Formula & Symmetry & System & Theory & Result \\
\hline
Ba$_{2}$PtAu & Amm2, #38 & - & r2SCAN & ΔE$_{f}$ -0.8 eV per atom \\
ordered Sc$_{3}$Se$_{0.5}$S$_{1.5}$ & P2$_{1}$/m, #11 & - & r2SCAN & bulk modulus B$_{0}$ 87 GPa \\
Ba$_{3}$ZnO$_{4}$ & P2$_{1}$/m, #11 & - & r2SCAN & shear modulus 21 GPa; Young's modulus 59 GPa \\
Co$_{3}$Pd$_{4}$ & C2/m, #12 & - & PBEsol & highest magnetic moment on any atom 2.00 μB; μ$_{0M}$ 0.90 T; absolute spin polarisation at the Fermi level 74 %; magnetic energy difference ΔE = E$_{other}$ − E$_{FM}$ (lowest-energy other order) 124 meV per magnetic atom \\
orthorhombic silicon disulfide & - & - & r²SCAN+rVV10 & total magnetic moment per atom 0.0 μ_B/atom \\
Al$_{2}$GeS & I$\bar{4}$2d, #122 & - & strained cells' levels (r²SCAN, without spin-orbit coupling) & valence-band deformation potential 0.8 eV \\
Mn3WO6 & R-3 & element: Mn & PBEsol+U+V & average U value from linear response theory 6.55 eV; average intersite interaction V with the ligands from linear-response theory 0.84 eV; PBEsol+U+V d-orbital weight at the VBM 25 % \\
La$_{2}$O$_{2}$Te (lanthanum oxytelluride) & I4/mmm, #139 & - & r2SCAN & total magnetic moment per atom 0.0 μ_B/atom \\